DFT results

Task: estimate the DFT (r2SCAN) result for Ni3Pb2S2 [R-3m] (+1.5% biaxial strain in the (0001) plane).
Answer: (0001) out-of-plane strain -1.137 %

Q: What does DFT (PBEsol) give for LaLuO$_{3}$ [#156] (under biaxial strain of -0.75% in the (0001) plane)?
A: The (0001) out-of-plane strain is 0.861 %.

Q: What does DFT (PBEsol) give for Li$_{2}$Ca$_{4}$ZnCd [#166] (under biaxial strain of +1.5% in the (0001) plane)?
A: The (0001) out-of-plane strain is -0.891 %.

Q: What does DFT (PBE) give for WC-type TaN (under biaxial strain of +3% in the (0001) plane)?
A: The (0001) out-of-plane strain is -0.978 %.

Q: What does DFT (r2SCAN) give for NaCrSe$_{2}$ [#166] (under biaxial strain of +3% in the (0001) plane)?
A: The (0001) out-of-plane strain is -2.169 %.

Q: What does DFT (r2SCAN) give for Cs$_{2}$FCl [#166] (under biaxial strain of +2.4% in the (0001) plane) (remark: doubtful)?
A: The (0001) out-of-plane strain is -2.673 %.

Task: estimate the DFT (r2SCAN) result for ordered In$_{0.5}$Ga$_{0.5}$As [#156] (under biaxial strain of -1.6% in the (0001) plane).
Answer: (0001) out-of-plane strain 0.715 %

Task: estimate the DFT (PBEsol) result for LiMgZnMn$_{3}$O$_{8}$ [#160] (under biaxial strain of -2.25% in the (0001) plane).
Answer: (0001) out-of-plane strain 1.626 %

Q: What does DFT (PBE) give for Co$_{2}$Ni$_{3}$Cu$_{2}$ [#160] (under biaxial strain of -3% in the (0001) plane)?
A: The (0001) out-of-plane strain is 1.792 %.

Q: What does DFT (PBEsol) give for La2Ni7 [R-3m] (-2% biaxial strain in the (0001) plane)?
A: The (0001) out-of-plane strain is 1.782 %.

Task: estimate the DFT (PBEsol) result for K$_{5}$CuSe$_{3}$ [#189] (under biaxial strain of +0.75% in the (0001) plane).
Answer: (0001) out-of-plane strain -0.039 %

Task: estimate the DFT (PBEsol) result for CoNiSi$_{4}$ [#166] (under biaxial strain of +1% in the (0001) plane) (remark: doubtful).
Answer: (0001) out-of-plane strain -0.586 %